Computed values

tetragonal CdZn3S4 [I-42m, no. 121]
functional: Stillinger-Weber (force field)
isotropic shear modulus μ (Hill approximation): 30.04 GPa
isotropic Young's modulus in the Voigt–Reuss–Hill (VRH) scheme: 80.04 GPa
C11: 117.1 GPa
C12: 69.77 GPa
C13: 59.30 GPa
C33: 106.9 GPa